PET-OMat-S (machine-learned potential) gives lanthanum ruthenium iron silicide (La2RuFeSi4) (Amm2) a ΔH_f of -0.72 eV per atom.

SCAN+rVV10 predicts that titanium palladium nickel phosphide (Ti3Pd2Ni2P4) (Pm) (remark: doubtful: it includes the strain energy of another functional's geometry) has a ΔH_f of -0.99 eV per atom.

r2SCAN predicts that MgIr2Sn2 intermetallic (P4/nmm) has a ΔH_f of -0.14 eV per atom.

TM gives PtFePdNi intermetallic (P2/m) (remark: doubtful: it includes the strain energy of another functional's geometry) a ΔH_f of -0.06 eV per atom.